B2 Ga1 Rh5 Y2 [P4/mbm]
functional: DFT (r2SCAN)
V$_{zz}$(B): -0.36 ×10²¹ V/m²
asymmetry parameter η of the B EFG tensor: 0.55
absolute value of the nuclear quadrupole coupling constant of boron: 0.351 MHz
maximum boron nuclear quadrupole resonance (NQR) frequency: 0.184 MHz

F8 Hg1 Na2 Pd1 [P2/m]
functional: hybrid DFT (HSE06)
theoretical energy band gap: 3.7 eV

Cu(HSeO$_{3}$)$_{2}$·2H$_{2}$O [P2$_{1}$/c]
functional: r²SCAN+rVV10 shifted to the HSE06 gap
static refractive index n(0): 1.75
high-frequency dielectric constant: 3.05
n at 589 nm: 1.77
Δn(λ → ∞): 0.096
birefringence Δn at 589 nm: 0.105
V$_{d}$: 38

Fe1 P2 Ru1 Sc1 [I-4m2]
functional: DFT (r2SCAN)
average Bader charge of Sc: 1.63 e
average Bader charge of Fe: 0.10 e
average Bader charge of Ru: -0.45 e
average Bader charge of P: -0.64 e